Calculated properties

## the gas-phase dissociative ionization e⁻ + MnCp(CO)2(PH3) → Mn(CO)2(PH3) + Cp⁺ + 2 e⁻
PBE0-D3(BJ)//ωB97X-D3(BJ) results
remark: not checked against measurements; the double hybrid and the other functionals disagree
thermochemical threshold at 0 K: 12.52 eV